Ti3FeMnO8 (Cm) | DFT (PBEsol) (remark: not the ground state) | formation energy: -2.5 eV/atom
α′-gallium(III) sulfide (Cc), substitutional Se impurity at the Ga site (site 2 of 2), dopant: Se, 25% | DFT (r2SCAN) | theoretical largest spacing between adjacent energy levels near the Fermi level: 1.828 eV | theoretical HOMO-LUMO energy gap ΔE_HL: 0.000 eV; vs measured: undoped Ga2S3 (Cc): band gap 3.4 eV